{"formula": "Be2N4SiSn", "sg": "No. 7", "xc": "r²SCAN", "remark": "with spin-orbit coupling", "ΔE vs. competing phases [meV per atom]": 52}
{"formula": "Cu14H16HfNi15", "sg": "No. 75", "xc": "r²SCAN", "ΔE vs. competing phases [meV per atom]": 36, "D(E_F) [per eV per atom]": 0.29}